Simulation summary

an isolated pair of neutral Rh and Te atoms, lowest electronic state found, head-on collision, by centre-of-mass energy / scalar-relativistic Hartree-Fock (remark: not checked against measurements) / distance of closest approach r$_0$ at E = 1000 eV: 0.717 Å / distance of closest approach r$_0$ at E = 3000 eV: 0.517 Å
isolated neutral B–Sb atom pair, lowest state found, impact parameter b = 0, vs. E$_{cm}$ / scalar-relativistic PBE0 (remark: not checked against measurements) / distance of closest approach r$_0$ at E = 1 eV: 1.583 Å / distance of closest approach r$_0$ at E = 3 eV: 1.499 Å / distance of closest approach r$_0$ at E = 10 eV: 1.330 Å / distance of closest approach r$_0$ at E = 30 eV: 1.107 Å / distance of closest approach r$_0$ at E = 100 eV: 0.834 Å / distance of closest approach r$_0$ at E = 300 eV: 0.615 Å
isolated neutral V–Au atom pair, lowest state found, impact parameter b = 0, vs. E$_{cm}$ / scalar-relativistic CCSD(T) (remark: not checked against measurements; less sure, as one determinant describes the pair poorly) / distance of closest approach r$_0$ at E = 10 eV: 1.585 Å
isolated neutral Mn–Ni atom pair, lowest state found, impact parameter b = 0, vs. E$_{cm}$ / scalar-relativistic CCSD(T) (remark: not checked against measurements; less sure, as one determinant describes the pair poorly) / distance of closest approach r$_0$ at E = 1 eV: 1.775 Å / distance of closest approach r$_0$ at E = 3 eV: 1.600 Å / distance of closest approach r$_0$ at E = 10 eV: 1.387 Å / distance of closest approach r$_0$ at E = 1000 eV: 0.518 Å
isolated neutral Al–Si atom pair, lowest state found, impact parameter b = 0, vs. E$_{cm}$ / scalar-relativistic MP2 (remark: not checked against measurements) / distance of closest approach r$_0$ at E = 1 eV: 1.761 Å / distance of closest approach r$_0$ at E = 3 eV: 1.650 Å / distance of closest approach r$_0$ at E = 10 eV: 1.433 Å / distance of closest approach r$_0$ at E = 30 eV: 1.141 Å / distance of closest approach r$_0$ at E = 100 eV: 0.821 Å / distance of closest approach r$_0$ at E = 300 eV: 0.599 Å
an isolated pair of neutral Cr and Mn atoms, lowest electronic state found, head-on collision, by centre-of-mass energy / scalar-relativistic PBE0 (remark: not checked against measurements) / distance of closest approach r$_0$ at E = 1000 eV: 0.509 Å / distance of closest approach r$_0$ at E = 3000 eV: 0.3455 Å
an isolated pair of neutral Ga and Rb atoms, lowest electronic state found, head-on collision, by centre-of-mass energy / scalar-relativistic Hartree-Fock (remark: not checked against measurements) / distance of closest approach r$_0$ at E = 1 eV: 2.527 Å / distance of closest approach r$_0$ at E = 3 eV: 2.171 Å / distance of closest approach r$_0$ at E = 10 eV: 1.756 Å / distance of closest approach r$_0$ at E = 30 eV: 1.413 Å / distance of closest approach r$_0$ at E = 100 eV: 1.081 Å / distance of closest approach r$_0$ at E = 300 eV: 0.825 Å
isolated neutral Zn–Zr atom pair, lowest state found, impact parameter b = 0, vs. E$_{cm}$ / scalar-relativistic LDA (remark: not checked against measurements) / distance of closest approach r$_0$ at E = 1 eV: 2.003 Å / distance of closest approach r$_0$ at E = 3 eV: 1.847 Å / distance of closest approach r$_0$ at E = 10 eV: 1.596 Å / distance of closest approach r$_0$ at E = 30 eV: 1.333 Å / distance of closest approach r$_0$ at E = 100 eV: 1.053 Å / distance of closest approach r$_0$ at E = 300 eV: 0.818 Å
isolated neutral Sc–Fe atom pair, lowest state found, impact parameter b = 0, vs. E$_{cm}$ / scalar-relativistic r2SCAN (remark: not checked against measurements) / distance of closest approach r$_0$ at E = 1 eV: 1.441 Å / distance of closest approach r$_0$ at E = 3 eV: 1.373 Å / distance of closest approach r$_0$ at E = 10 eV: 1.251 Å / distance of closest approach r$_0$ at E = 30 eV: 1.093 Å / distance of closest approach r$_0$ at E = 100 eV: 0.879 Å / distance of closest approach r$_0$ at E = 300 eV: 0.689 Å
an isolated pair of neutral B and Ne atoms, lowest electronic state found, head-on collision, by centre-of-mass energy / scalar-relativistic LDA (remark: not checked against measurements) / distance of closest approach r$_0$ at E = 1000 eV: 0.2218 Å / distance of closest approach r$_0$ at E = 3000 eV: 0.1201 Å
an isolated pair of neutral O and Te atoms, lowest electronic state found, head-on collision, by centre-of-mass energy / scalar-relativistic LDA (remark: not checked against measurements) / distance of closest approach r$_0$ at E = 1 eV: 1.406 Å / distance of closest approach r$_0$ at E = 3 eV: 1.368 Å / distance of closest approach r$_0$ at E = 10 eV: 1.277 Å / distance of closest approach r$_0$ at E = 30 eV: 1.134 Å / distance of closest approach r$_0$ at E = 100 eV: 0.919 Å / distance of closest approach r$_0$ at E = 300 eV: 0.685 Å
an isolated pair of neutral O and Os atoms, lowest electronic state found, head-on collision, by centre-of-mass energy / scalar-relativistic CCSD(T) (remark: not checked against measurements; lacks spin-orbit coupling, which matters here) / distance of closest approach r$_0$ at E = 1 eV: 1.301 Å / distance of closest approach r$_0$ at E = 3 eV: 1.267 Å / distance of closest approach r$_0$ at E = 10 eV: 1.184 Å / distance of closest approach r$_0$ at E = 30 eV: 1.053 Å / distance of closest approach r$_0$ at E = 100 eV: 0.863 Å
an isolated pair of neutral S and Fe atoms, lowest electronic state found, head-on collision, by centre-of-mass energy / scalar-relativistic r2SCAN (remark: not checked against measurements) / distance of closest approach r$_0$ at E = 1 eV: 1.523 Å / distance of closest approach r$_0$ at E = 3 eV: 1.464 Å / distance of closest approach r$_0$ at E = 10 eV: 1.327 Å / distance of closest approach r$_0$ at E = 30 eV: 1.129 Å / distance of closest approach r$_0$ at E = 100 eV: 0.883 Å / distance of closest approach r$_0$ at E = 300 eV: 0.686 Å
an isolated pair of neutral Ba and Au atoms, lowest electronic state found, head-on collision, by centre-of-mass energy / scalar-relativistic MP2 (remark: not checked against measurements) / distance of closest approach r$_0$ at E = 1 eV: 2.077 Å / distance of closest approach r$_0$ at E = 3 eV: 1.980 Å / distance of closest approach r$_0$ at E = 10 eV: 1.790 Å / distance of closest approach r$_0$ at E = 30 eV: 1.557 Å / distance of closest approach r$_0$ at E = 100 eV: 1.282 Å / distance of closest approach r$_0$ at E = 300 eV: 1.037 Å
isolated neutral Si–K atom pair, lowest state found, impact parameter b = 0, vs. E$_{cm}$ / scalar-relativistic PBE0 (remark: not checked against measurements) / distance of closest approach r$_0$ at E = 1 eV: 2.113 Å / distance of closest approach r$_0$ at E = 3 eV: 1.888 Å / distance of closest approach r$_0$ at E = 10 eV: 1.535 Å / distance of closest approach r$_0$ at E = 30 eV: 1.245 Å / distance of closest approach r$_0$ at E = 100 eV: 0.951 Å / distance of closest approach r$_0$ at E = 300 eV: 0.660 Å
isolated neutral Sr–Rh atom pair, lowest state found, impact parameter b = 0, vs. E$_{cm}$ / scalar-relativistic PBE0 (remark: not checked against measurements) / distance of closest approach r$_0$ at E = 1000 eV: 0.665 Å / distance of closest approach r$_0$ at E = 3000 eV: 0.472 Å
isolated neutral Fe–Sb atom pair, lowest state found, impact parameter b = 0, vs. E$_{cm}$ / scalar-relativistic ωB97M-V (remark: not checked against measurements) / distance of closest approach r$_0$ at E = 1000 eV: 0.616 Å / distance of closest approach r$_0$ at E = 3000 eV: 0.442 Å
isolated neutral Li–C atom pair, lowest state found, impact parameter b = 0, vs. E$_{cm}$ / scalar-relativistic CCSD(T) (remark: not checked against measurements) / distance of closest approach r$_0$ at E = 1 eV: 1.276 Å / distance of closest approach r$_0$ at E = 3 eV: 1.180 Å / distance of closest approach r$_0$ at E = 10 eV: 0.925 Å / distance of closest approach r$_0$ at E = 30 eV: 0.642 Å / distance of closest approach r$_0$ at E = 100 eV: 0.4197 Å / distance of closest approach r$_0$ at E = 300 eV: 0.2666 Å
isolated neutral Sr–Xe atom pair, lowest state found, impact parameter b = 0, vs. E$_{cm}$ / scalar-relativistic CCSD(T) (remark: not checked against measurements) / distance of closest approach r$_0$ at E = 1000 eV: 0.706 Å / distance of closest approach r$_0$ at E = 3000 eV: 0.497 Å
isolated neutral Si–Ag atom pair, lowest state found, impact parameter b = 0, vs. E$_{cm}$ / scalar-relativistic ωB97M-V (remark: not checked against measurements) / distance of closest approach r$_0$ at E = 1000 eV: 0.535 Å / distance of closest approach r$_0$ at E = 3000 eV: 0.3639 Å
isolated neutral F–Cs atom pair, lowest state found, impact parameter b = 0, vs. E$_{cm}$ / scalar-relativistic PBE0 (remark: not checked against measurements) / distance of closest approach r$_0$ at E = 1 eV: 1.588 Å / distance of closest approach r$_0$ at E = 3 eV: 1.522 Å / distance of closest approach r$_0$ at E = 10 eV: 1.373 Å / distance of closest approach r$_0$ at E = 30 eV: 1.180 Å / distance of closest approach r$_0$ at E = 100 eV: 0.949 Å / distance of closest approach r$_0$ at E = 300 eV: 0.727 Å
isolated neutral Mg–Pd atom pair, lowest state found, impact parameter b = 0, vs. E$_{cm}$ / scalar-relativistic Hartree-Fock (remark: not checked against measurements) / distance of closest approach r$_0$ at E = 1000 eV: 0.511 Å / distance of closest approach r$_0$ at E = 3000 eV: 0.3408 Å
an isolated pair of neutral B and Mn atoms, lowest electronic state found, head-on collision, by centre-of-mass energy / scalar-relativistic MP2 (remark: not checked against measurements; less sure, as one determinant describes the pair poorly) / distance of closest approach r$_0$ at E = 30 eV: 0.895 Å
isolated neutral Si–Tl atom pair, lowest state found, impact parameter b = 0, vs. E$_{cm}$ / scalar-relativistic MP2 (remark: not checked against measurements) / distance of closest approach r$_0$ at E = 300 eV: 0.833 Å / distance of closest approach r$_0$ at E = 1000 eV: 0.587 Å
isolated neutral Y–Pd atom pair, lowest state found, impact parameter b = 0, vs. E$_{cm}$ / scalar-relativistic LDA (remark: not checked against measurements) / distance of closest approach r$_0$ at E = 1000 eV: 0.675 Å / distance of closest approach r$_0$ at E = 3000 eV: 0.4772 Å
an isolated pair of neutral Lu and Au atoms, lowest electronic state found, head-on collision, by centre-of-mass energy / scalar-relativistic PBE0 (remark: not checked against measurements) / distance of closest approach r$_0$ at E = 1 eV: 1.947 Å / distance of closest approach r$_0$ at E = 3 eV: 1.868 Å / distance of closest approach r$_0$ at E = 10 eV: 1.701 Å / distance of closest approach r$_0$ at E = 30 eV: 1.487 Å / distance of closest approach r$_0$ at E = 100 eV: 1.225 Å / distance of closest approach r$_0$ at E = 300 eV: 0.993 Å
isolated neutral S–La atom pair, lowest state found, impact parameter b = 0, vs. E$_{cm}$ / scalar-relativistic CCSD(T) (remark: not checked against measurements) / distance of closest approach r$_0$ at E = 1 eV: 1.802 Å / distance of closest approach r$_0$ at E = 3 eV: 1.745 Å / distance of closest approach r$_0$ at E = 10 eV: 1.612 Å / distance of closest approach r$_0$ at E = 30 eV: 1.410 Å / distance of closest approach r$_0$ at E = 100 eV: 1.128 Å / distance of closest approach r$_0$ at E = 300 eV: 0.842 Å
an isolated pair of neutral Pd and Ba atoms, lowest electronic state found, head-on collision, by centre-of-mass energy / scalar-relativistic PBE0 (remark: not checked against measurements) / distance of closest approach r$_0$ at E = 1 eV: 1.900 Å / distance of closest approach r$_0$ at E = 3 eV: 1.822 Å / distance of closest approach r$_0$ at E = 10 eV: 1.663 Å / distance of closest approach r$_0$ at E = 30 eV: 1.462 Å / distance of closest approach r$_0$ at E = 100 eV: 1.210 Å / distance of closest approach r$_0$ at E = 300 eV: 0.979 Å
an isolated pair of neutral Sc and Mn atoms, lowest electronic state found, head-on collision, by centre-of-mass energy / scalar-relativistic LDA (remark: not checked against measurements) / distance of closest approach r$_0$ at E = 1000 eV: 0.4982 Å / distance of closest approach r$_0$ at E = 3000 eV: 0.3333 Å
isolated neutral C–Ge atom pair, lowest state found, impact parameter b = 0, vs. E$_{cm}$ / scalar-relativistic r2SCAN (remark: not checked against measurements) / distance of closest approach r$_0$ at E = 1000 eV: 0.3654 Å / distance of closest approach r$_0$ at E = 3000 eV: 0.2229 Å
an isolated pair of neutral Be atoms, lowest electronic state found, head-on collision, by centre-of-mass energy / scalar-relativistic LDA (remark: not checked against measurements) / distance of closest approach r$_0$ at E = 1000 eV: 0.1265 Å / distance of closest approach r$_0$ at E = 3000 eV: 0.0567 Å
isolated neutral C–Rh atom pair, lowest state found, impact parameter b = 0, vs. E$_{cm}$ / scalar-relativistic ωB97M-V (remark: not checked against measurements) / distance of closest approach r$_0$ at E = 1000 eV: 0.4053 Å / distance of closest approach r$_0$ at E = 3000 eV: 0.2617 Å